Formula & Symmetry & Case & Theory & Remark & ΔE$_{f}$ [eV] \\
\hline
Si$_{6}$C$_{5}$Ge & Cm, no. 8 & neutral interstitial Cu atom ($\mathrm{Cu_{i}}$), 24-atom host supercell, chemical potentials taken from the elemental phases & vdW-DF-cx & doubtful: it includes the strain energy of another functional's geometry & 3.8 \\
TiNb2MoN4 & P2/m & neutral H interstitial, 32-atom cell, from the pure elements & vdW-DF-C09 & doubtful: it includes the strain energy of another functional's geometry & 1.3 \\
PdRbCsCl$_{6}$ & F$\bar{4}$3m, no. 216 & neutral Rb vacancy ($\mathrm{V_{Rb}}$), 36-atom host supercell, chemical potentials taken from the elemental phases & PBEsol & - & 5.5 \\
ordered Hg$_{0.125}$Zn$_{0.875}$S$_{0.75}$Se$_{0.25}$ & Cm, no. 8 & neutral S vacancy ($\mathrm{V_{S}}$) (site 6 of 6), 32-atom host supercell, chemical potentials taken from the elemental phases & PBEsol & doubtful: it includes the strain energy of another functional's geometry & 3.8 \\
galena (PbS) & Fm$\bar{3}$m, no. 225 & neutral S antisite on the Pb site ($\mathrm{S_{Pb}}$), S-rich limit, 32-atom supercell & PET-OMat-S (machine-learned potential) & - & 1.7 \\
Zr2Rh & I4/mcm & neutral Rh vacancy, 24-atom cell, Rh-rich & r2SCAN & - & 3.1 \\
Nb$_{4}$CN$_{3}$ & Fmm2, no. 42 & neutral Nb vacancy ($\mathrm{V_{Nb}}$) (next to 2 C and 4 N), 24-atom host supercell, chemical potentials taken from the elemental phases & PBEsol & - & 4.4 \\
Al$_{2}$CaSi$_{2}$ & P$\bar{3}$m1, no. 164 & neutral Al antisite on the Ca site ($\mathrm{Al_{Ca}}$), biaxially strained by +1% in the (0001) plane, supercell of 30 atoms, pure-element chemical potentials & PET-OMAD-S (machine-learned potential) & - & 2.6 \\
Ga$_{3}$PAsSb & P3m1, no. 156 & neutral As vacancy ($\mathrm{V_{As}}$), 24-atom host supercell, chemical potentials taken from the elemental phases & PET-OMAD-S (machine-learned potential) & - & 2.6 \\
BiTlS$_{2}$ & R$\bar{3}$m, no. 166 & neutral S vacancy ($\mathrm{V_{S}}$), 28-atom host supercell, chemical potentials taken from the elemental phases & PBEsol & - & 1.7 \\
Sc$_{5}$GaN$_{6}$ & P$\bar{6}$m2, no. 187 & neutral Sc vacancy ($\mathrm{V_{Sc}}$) (site 3 of 3), 36-atom host supercell, chemical potentials taken from the elemental phases & r2SCAN & - & 10.5 \\
Al$_{2}$MgH$_{8}$ & - & neutral Al vacancy ($\mathrm{V_{Al}}$) in a sheet, 44-atom host supercell, chemical potentials taken from the elemental phases & PBE & doubtful: it includes the strain energy of another functional's geometry & 6.3 \\
Zn$_{2}$Th$_{3}$La & Fmm2, no. 42 & neutral Zn vacancy ($\mathrm{V_{Zn}}$), 24-atom host supercell, chemical potentials taken from the elemental phases & AM05 & doubtful: it includes the strain energy of another functional's geometry & 1.4 \\
Mn2FeSSe2 & P3m1 & neutral Se vacancy (next to 3 Fe and 3 Mn), 24-atom cell, from the pure elements & SevenNet-l3i5 (machine-learned potential) & - & 1.1 \\
PdNb2O3S3 & Cm & neutral O interstitial, 27-atom cell, from the pure elements & MACE-MPA-0 (machine-learned potential) & doubtful: it includes the strain energy of another functional's geometry & -0.9 \\
NaS & P31m & neutral S vacancy (site 2 of 2), 36-atom cell, S-rich & PBEsol & - & 0.6 \\
Ti$_{3}$Se$_{4}$Te$_{2}$ & P$\bar{3}$m1, no. 164 & neutral Se vacancy ($\mathrm{V_{Se}}$) (site 1 of 2), 36-atom host supercell, chemical potentials taken from the elemental phases & PET-OMat-S (machine-learned potential) & doubtful: it includes the strain energy of another functional's geometry & 2.3 \\
Al$_{3}$GaIn$_{2}$P$_{6}$ & Cm, no. 8 & neutral Al vacancy ($\mathrm{V_{Al}}$) (site 2 of 2), 36-atom host supercell, chemical potentials taken from the elemental phases & PET-OMat-S (machine-learned potential) & - & 4.8 \\
Zn$_{2}$CdS$_{3}$ & P3m1, no. 156 & neutral S vacancy ($\mathrm{V_{S}}$) (next to 3 Cd and 1 Zn), 24-atom host supercell, chemical potentials taken from the elemental phases & PBE & - & 2.0 \\
MoSeTe & P-6m2 & neutral Te-on-Mo antisite (next to 6 Se), 24-atom cell, from the pure elements & rev-vdW-DF2 & - & 4.4 \\
SnHfSSe$_{3}$ & P3m1, no. 156 & neutral Hf vacancy ($\mathrm{V_{Hf}}$), 24-atom host supercell, chemical potentials taken from the elemental phases & r²SCAN+D3(BJ) & - & 8.0 \\
wurtzite CdS & - & neutral S vacancy ($\mathrm{V_{S}}$), Cd-rich limit, 36-atom supercell & LDA & - & 1.5 \\
Ga4P3N & Amm2 & neutral N vacancy, 32-atom cell, from the pure elements & PBEsol & doubtful: it includes the strain energy of another functional's geometry & 2.0 \\
Al$_{5}$Co$_{4}$Ti$_{3}$ & Pm, no. 6 & neutral Al vacancy ($\mathrm{V_{Al}}$) (site 2 of 5), 24-atom host supercell, chemical potentials taken from the elemental phases & AM05 & doubtful: it includes the strain energy of another functional's geometry & 2.1 \\